crystal  symmetry  system  method  Be-Te bond length (most elongated bond of this type) under a shear strain of 17.5% [angstrom]  Be-Te bond length (most elongated bond of this type) under a shear strain of 21% [angstrom]  Be-Te bond length (most elongated bond of this type) under a shear strain of 24.5% [angstrom]  Be-Te bond length (most elongated bond of this type) under a shear strain of 28% [angstrom]  Be-Te bond length (most elongated bond of this type) under a shear strain of 29.8% [angstrom]  Be-Te bond length (most elongated bond of this type) under a shear strain of 30.6% [angstrom]
BeTe  F-43m, cubic  shear plane (111), shear direction [-1-12], remaining stresses zero  r2SCAN  2.506  2.535  2.578  2.647  2.706  2.739